DFT results

Task: estimate the HSE06 + SOC result for holes in rhombohedral Sc₂O₃ (space group R-3c, #167).
Answer: Seebeck coefficient at 600 K (doping 1e+18 per cm³) 886 μV/K, Seebeck coefficient at 600 K (doping 1e+19 per cm³) 688 μV/K, Seebeck coefficient at 600 K (doping 1e+20 per cm³) 490 μV/K and Seebeck coefficient at 600 K (doping 1e+21 per cm³) 295 μV/K

Q: What does DFT-r2SCAN give for Sr2IrPt3Al4 (space group P-4m2)?
A: The plasma energy is 4.0 eV, the root mean square Fermi speed is 0.54 ×10⁶ m/s, the states of both spins at Fermi level is 0.41 per eV per atom, the electron phonon coupling lambda is 0.33, the transport electron phonon coupling is 0.35 and the phonon energy below which half of the transport coupling lies is 12 meV.

Q: What does DFT-r2SCAN give for cubic In₃GaO₆ (space group Ia-3, #206)?
A: The strongest infrared line is 389 cm-1, the strongest infrared line's intensity is 1362 km/mol, the total infrared intensity is 6517 km/mol and the highest polar longitudinal frequency is 626 cm-1.

Task: estimate the r²SCAN+rVV10 result for orthorhombic Sr₃Sb₂O (space group Cmcm, #63).
Answer: highest phonon frequency 413 cm-1, mean phonon frequency 145 cm-1, Debye temperature of the mean phonon frequency 278 K, widest phonon gap 95 cm-1, zero point energy 26.9 meV/atom and isochoric specific heat at 298 K 0.270 J/(g K)

Task: estimate the DFT-r2SCAN result for Zn3MnSe4 (space group P-43m) (at 600 K).
Answer: frequency below which heat is carried in 100 nm grains (50%) 39 cm-1 and frequency below which heat is carried in 100 nm grains (90%) 97 cm-1

Q: What does r²SCAN + SOC give for monoclinic Ag₂HgSnTeS₃ (space group Cm, #8) (remark: The undoped crystal's own electrons and holes change the coefficient by 10 μV/K or more up to 10¹⁹ per cm³ at 300 K, up to 10²⁰ at 600 K and up to 10²⁰ at 900 K, and the second set's often at heavier doping and lower temperature too. Those values, of which some even have their sign reversed, hang on the gap, and on giving electrons and holes the same relaxation time. r2SCAN usually makes a gap too narrow. HSE06 gives these bands a gap of 0.66 eV)?
A: The undoped conductivity over relaxation time (300 K) is 0.14 ×10¹⁸ per Ω m s, the undoped conductivity over relaxation time (600 K) is 1.1 ×10¹⁸ per Ω m s and the undoped conductivity over relaxation time (900 K) is 2.6 ×10¹⁸ per Ω m s.

Task: estimate the DFT-r2SCAN result for tetragonal MnFe₇ (space group I4/mmm, #139).
Answer: highest mode slope 2.5 cm-1/GPa, highest mode Gruneisen parameter 1.44, least Gruneisen parameter of modes from 50 cm-1 1.3 and bulk modulus 165 GPa

Task: estimate the DFT-r2SCAN result for hexagonal SmRu₂ (space group P6₃/mmc, #194).
Answer: mean phonon frequency (Sm) 108 cm-1 and mean phonon frequency (Ru) 135 cm-1

Q: What does DFT-r2SCAN give for orthorhombic IrPTe (space group Pbca, #61)?
A: The highest phonon frequency is 412 cm-1, the mean phonon frequency is 220 cm-1, the Debye temperature of the mean phonon frequency is 423 K, the widest phonon gap is 119 cm-1, the zero point energy is 41.0 meV/atom and the isochoric specific heat at 298 K is 0.191 J/(g K).

Task: estimate the DFT-r2SCAN result for PrNiGe2 (space group Cmcm).
Answer: phonon energy below which half of the resistivity at 77 K lies 14 meV

Task: estimate the r²SCAN+rVV10 result for trigonal Ge₃TeSe₂ (space group P3m1, #156).
Answer: highest phonon frequency 204 cm-1, mean phonon frequency 113 cm-1, Debye temperature of the mean phonon frequency 218 K, widest phonon gap 0 cm-1, zero point energy 21.1 meV/atom and isochoric specific heat at 298 K 0.289 J/(g K)

Q: What does r²SCAN+rVV10 and r²SCAN give for triclinic C₇H₁₄O₂Cl₂ (space group P1, #1) (remark: signs depend on the cell's orientation)?
A: The piezoelectric stress coefficient (e31) is 0.00 C/m², the piezoelectric stress coefficient (e32) is -0.05 C/m², the piezoelectric stress coefficient (e33) is -0.07 C/m², the piezoelectric stress coefficient (e34) is -0.08 C/m², the piezoelectric stress coefficient (e35) is 0.04 C/m² and the piezoelectric stress coefficient (e36) is 0.02 C/m².